Computed values

cubic BaF2 in Fm-3m | WC | computed smallest direct gap: 7.028 eV; vs experiment: smallest direct gap = 11.0 eV (fluorite, single crystal, Γ15-Γ1 interband transition, above exciton peak, reflection spectra)
Cd₄SeTe₃ in Cm, +2.4% isotropic strain within the (100) plane | HSE06@PBE | computed smallest direct gap: 1.052 eV